compound	symmetry	case	theory	remark	result
Fe3Ir (100) surface	#59	6.0 Å film	r2SCAN meta-GGA	doubtful	density of electronic states g(E) within roughly 0.2 eV on either side of the Fermi level 0.873 states/eV per atom
Mo3B2	P4/mbm	-	rMS-RPBEl	-	density of electronic states g(E) within roughly 0.4 eV on either side of the Fermi level 0.509 states/eV per atom
Na2PtTe2	#36	-	HSE06 hybrid DFT	-	calculated lowest direct band-gap energy E_dir 2.057 eV
RhPdIn2	#123	neutral palladium-on-rhodium antisite (Pd_{Rh}), 32-atom cell, from the pure elements	PET-OMat-S (machine-learned potential)	-	defect formation enthalpy ΔHf -0.09 eV